DFT results

compound	symmetry	method	ionisation energy [eV]
(010)-oriented Cs₂CaO₂ surface	Ibam, #72	r²SCAN+rVV10	2.76